First-principles data

## Hf4WCr [P4/mmm, No. 123]
DFT-PBEsol results
density of states within about 0.2 eV of the Fermi energy: 1.488 states/eV per atom
spin polarisation in the vicinity of the Fermi level: -9.81 %
shear modulus (VRH average): 41.49 GPa
modulus of elasticity (Hill average): 112.5 GPa
C11: 211.9 GPa
C12: 99.48 GPa

## Na2TlNbO4 [I-42m, No. 121], -3% equibiaxial strain in (001)
r2SCAN+D3(BJ) results
remark: without LO-TO splitting
highest Γ-point phonon frequency: 818 cm^-1

## ordered Ga0.5Al0.5As0.25Sb0.75 [P3m1, No. 156]
optPBE-vdW results
volume per atom: 28.9 Å^3/atom

## V3CoIr2 [C2/m, No. 12]
r2SCAN+rVV10 results
remark: doubtful: the cell and its end members may not have kept one structure
formation energy referenced to the P4/mmm phases of VIr and VCo: -4.325 meV per atom

## CuAgIn4 [P4/mmm]
DFT-PBEsol results
calculated bandgap energy: 0.00 eV

## MnRh2Al3 [P4/mmm]
DFT (LDA) results
density of states within about 0.2 eV of the Fermi energy: 0.499 states/eV per atom
spin polarisation in the vicinity of the Fermi level: -66.14 %
maximum spin magnetic moment on a single atom: 1.562 Bohr magnetons

## Ca4CuZn [P4/mmm], on the lattice of Ca4AuZn
DFT-PBEsol results
intrinsic resistivity at 300 K: 20.5 uOhm cm

## Sc2ZrNbGe2 [P-4m2, No. 115]
MACE-MPA-0 (machine-learned potential) results
C44: 52.29 GPa
νH: 0.313